* W2CuAl5 (#123): r2SCAN, from the Fermi surface average plasma frequency 2.06 eV
* UNiIr2 (P4/mmm): r2SCAN, from the Fermi surface average plasma frequency 3.20 eV
* Ho2Rh3Ga (R-3m): r2SCAN, from the Fermi surface average plasma frequency 3.89 eV
* HfCu2Al5 (#139): r2SCAN, from the Fermi surface average plasma frequency 5.46 eV
* full-Heusler ScCo2Ge: r2SCAN, from the Fermi surface average plasma frequency 3.82 eV
* ErYAl (#62): r2SCAN, from the Fermi surface average plasma frequency 2.51 eV
* Ti2Rh5Sn (#55): r2SCAN, from the Fermi surface average plasma frequency 2.76 eV
* HfZnAl (Imma): r2SCAN, from the Fermi surface average plasma frequency 3.20 eV
* Zr2CuAl5 (#123): r2SCAN, from the Fermi surface average plasma frequency 4.97 eV
* LaNi2Al3 (#191): r2SCAN, from the Fermi surface average plasma frequency 4.85 eV
* ScTi2Al5 (#139): r2SCAN, from the Fermi surface average plasma frequency 3.59 eV
* TaNi3Pt4 (#139): r2SCAN, from the Fermi surface average plasma frequency 2.84 eV
* D019 Ni3Sn: r2SCAN, from the Fermi surface average plasma frequency 4.09 eV
* CrRh6Ga5 (#65): r2SCAN, from the Fermi surface average plasma frequency 3.11 eV
* MnRhBe2 (#225): r2SCAN, from the Fermi surface average plasma frequency 6.06 eV
* ScAl3 (#194): r2SCAN, from the Fermi surface average plasma frequency 5.04 eV
* full-Heusler Co2FeSi: r2SCAN, from the Fermi surface average plasma frequency 6.30 eV
* FeCo6Ga5 (Cmmm): r2SCAN, from the Fermi surface average plasma frequency 3.75 eV
* FeCo6Al5 (#65): r2SCAN, from the Fermi surface average plasma frequency 3.52 eV
* Ni13Zn3 (#38): r2SCAN, from the Fermi surface average plasma frequency 4.86 eV
* HoIr (#221): r2SCAN, from the Fermi surface average plasma frequency 3.85 eV
* Ta5Mo3 (#229): r2SCAN, from the Fermi surface average plasma frequency 7.32 eV
* YIrSi (#62): r2SCAN, from the Fermi surface average plasma frequency 2.65 eV
* NdNiAl4 (#63): r2SCAN, from the Fermi surface average plasma frequency 4.18 eV
* YCu4Si2 (#65): r2SCAN, from the Fermi surface average plasma frequency 6.13 eV
* LaRh6GaGe3 (#187): r2SCAN, from the Fermi surface average plasma frequency 2.96 eV
* Co2VAl (#225): r2SCAN, from the Fermi surface average plasma frequency 2.73 eV
* TiRh4In3 (#139): r2SCAN, from the Fermi surface average plasma frequency 3.90 eV
* TaAl2 (#62): r2SCAN, from the Fermi surface average plasma frequency 3.94 eV
* W3Al2Si4 (#5): r2SCAN, from the Fermi surface average plasma frequency 2.80 eV
* NaCo2Al9 (#191): r2SCAN, from the Fermi surface average plasma frequency 3.64 eV
* Rh3Cu2 (#166): r2SCAN, from the Fermi surface average plasma frequency 6.42 eV